Computed values

We ran HSE06 on the H-decorated V_N near the interface between Si3N4 and the polar GaN surfaces (interface 1 (Si3N4 on Ga-polar GaN(0001)), 1.4 Å into the GaN) (remark: one site in one model; the passivant doesn't stay bonded at the defect; its depth differs with its charge; not checked against measurements) and found that its detachment energy of hydrogen as a free atom, with the charge state staying at +3 is 3.58 eV, its detachment energy of hydrogen as a free atom, with the charge state staying at +2 is 4.11 eV, its energy gain upon attaching an isolated hydrogen atom with the electron chemical potential at the VBM of GaN is 3.81 eV and its energy gain on capture of a neutral H atom from vacuum (Fermi level at the centre of the GaN gap, positive if exothermic) is 2.87 eV.
When N substituting for O, with H added, near the a-SiO2/a-InGaZnO4 interface (6.3 Å deep in a-InGaZnO4, measured from interface 2) is calculated with HISS (remark: one site in one model; not checked against measurements), the detachment energy of hydrogen as a free atom, with the charge state staying at 0 is 4.32 eV and the energy required to remove the H atom to a free atom, with the Fermi level at the CBM of amorphous InGaZnO4 is 3.50 eV.